Simulation summary

## NiPt in P-6m2, +3.6% uniaxial strain along [0001], other dimensions held
vdW-DF-C09 results
remark: doubtful
strain energy Es: 19.18 meV atom⁻¹

## orthorhombic Cu2AlB2 in Cmmm, No. 65
DFT (PBE) results
near-Fermi-level density of states (DOS, window half-width ≈ 0.2 eV): 0.297 states/eV per atom